Computed values

crystal, symmetry, system, functional, remark, E_surf [J/m2], measured
Mn2CrCGe, "I4/mcm, #140", "(100) slab, 5.2 Å film", HSE06, doubtful: it includes the strain energy of another functional's geometry, 1.33, -
InAl3Sb4, Cm, "(010) surface, 8.9 Å film", PET-OMat-S (machine-learned potential), -, 0.48, -
D023 MgAg3, -, "(100) slab, 6.1 Å film", EAM (force field), -, 0.80, -
Pt2Au, P-3m1, "(0001) surface, 20.9 Å film", EAM (force field), -, 1.64, -
face-centered cubic palladium, -, "(311) slab, 10.5 Å film", OFR2, doubtful: it includes the strain energy of another functional's geometry, 1.90, "Pd (fcc, Fm-3m): mean surface energy = 2.1 J/m²"
RhIn2, Fm-3m, "(111) surface, 10.9 Å film", PBEsol, -, 0.95, -
ordered Ba2.5Ca0.5Mg2, "P4/mmm, #123", "(101) slab, 12.7 Å film", MACE-MPA-0 (machine-learned potential), -, 0.40, -
CoNiCuAl3, "P4mm, #99", "(110) slab, 8.1 Å film", r²SCAN, doubtful: it includes the strain energy of another functional's geometry, 1.77, -
RuSn2, I4/mcm, "(100) surface, 15.9 Å film", r2SCAN+SOC, -, 1.14, -
Ir3Sn4, R-3m, "(10-11) surface, 7.1 Å film", r²SCAN, -, 1.04, -
lithium hexafluorophosphate, "Fm-3m, #225", "(001) slab, 14.6 Å film", HISS, doubtful: it includes the strain energy of another functional's geometry, 0.10, -
Ir3Ge, "I4/mcm, #140", "(101) slab, 6.6 Å film", r²SCAN, -, 2.06, -
YCu2Si2, "I4/mmm, #139", "(100) slab, 3.9 Å film", HSE06, doubtful: it includes the strain energy of another functional's geometry, 1.68, -
CsTl2NbTe4, I-42m, "(001) surface, 13.5 Å film", r²SCAN, -, 0.11, -
rubidium nickel tribromide, "P63/mmc, #194", "(10-10) slab, 12.5 Å film", PBEsol, not the ground state, 0.10, -
Fe5Pt, R-3m, "(11-20) surface, 5.8 Å film", EAM (force field), not the ground state, 0.94, -
Mo4BSi, P4/mcc, "(101) surface, 7.4 Å film", PBEsol, -, 2.88, -
Ta3Ni4, "I4/mmm, #139", "(100) slab, 4.7 Å film", MACE-MPA-0 (machine-learned potential), -, 2.55, -
FePt3Cu2, "Cmmm, #65", "(010) slab, 17.5 Å film", WC, doubtful: it includes the strain energy of another functional's geometry, 2.29, -
Al5P2Sb3, Imm2, "(100) surface, 4.2 Å film", HSE06, -, 0.55, -
Ti3MoNi2, "P4/mmm, #123", "(110) slab, 4.4 Å film", HSE06, doubtful: it includes the strain energy of another functional's geometry, 2.06, -
LaYAl2, "P4/mmm, #123", "(110) slab, 15.5 Å film", HSE06, doubtful: it includes the strain energy of another functional's geometry, 1.04, -
Ta2Nb5, "R-3m, #166", "(0001) slab, 19.9 Å film", vdW-DF3-opt2, -, 2.92, -
K2Mg2Si2O7, P-31m, "(10-10) surface, 8.8 Å film", HSE06, -, 0.69, -
Zr3Ni4Si2, P-62m, "(10-10) surface, 10.9 Å film", HSE06, doubtful: it includes the strain energy of another functional's geometry, 2.30, -
Ni4ZnAl, "C2/m, #12", "(100) slab, 3.8 Å film", HSE06, doubtful: it includes the strain energy of another functional's geometry, 2.12, -
SrMg4Ga2, Cmmm, "(100) surface, 9.0 Å film", PBEsol, -, 0.89, -
IrNi, I41/amd, "(001) surface, 11.2 Å film", r2SCAN+rVV10, doubtful: it includes the strain energy of another functional's geometry, 3.51, -
Pt5PdGe2Si, Amm2, "(010) surface, 11.4 Å film", PBEsol, -, 1.50, -
Ta5W4, "I4/mmm, #139", "(110) slab, 13.7 Å film", PBEsol, -, 2.97, -
Ga2AlN2P, "Imm2, #44", "(100) slab, 6.8 Å film", r2SCAN+SOC, doubtful: it includes the strain energy of another functional's geometry, 1.07, -
Rh5Ge2Si, "Pbam, #55", "(100) slab, 10.7 Å film", PBEsol, -, 1.87, -